cubic ordered LuSe0.75S0.25 [Pm-3m, #221] by PBEsol+D3(BJ) -> electronic density of states near the Fermi level (within about 0.4 eV) 0.443 states/eV per atom
hexagonal Pt2Sn3 [P63/mmc, #194], (0001)-oriented surface, d_slab = 19.5 Å by DFT (r2SCAN) -> electronic density of states near the Fermi level (within about 0.2 eV) 0.381 states/eV per atom
orthorhombic Ca2Cu3O5 [Immm, #71] by RPBE -> ΔHf -1.47 eV/atom
orthorhombic TiTaSi4 [Amm2, #38], neutral vacant tantalum site (VTa), periodic cell with 30 atoms by DFT (PBEsol) -> electronic density of states near the Fermi level (within about 0.4 eV) 0.305 states/eV per atom
monoclinic Si8C7Ge [Pm, #6], substitutional indium impurity at the silicon site (InSi) (site 1 of 8), 1 out of 16 by DFT (r2SCAN) -> electronic density of states near the Fermi level (within about 0.4 eV) 0.015 states/eV per atom
trigonal Te [P3121], neutral H interstitial, 27-atom cell by r²SCAN+D3(BJ) -> theoretical HOMO-LUMO energy gap ΔEHL 0.000 eV
tetragonal LaNi2P2 [I4/mmm, #139], (1 0 0)-oriented surface, d_slab = 6.0 Å by DFT (r2SCAN) -> electronic density of states near the Fermi level (within about 0.2 eV) 0.773 states/eV per atom
Sr2TiSnO6 [I4/m], (100) surface, 8.5 Å film by DFT (PBE) -> E_surf 0.95 J/m²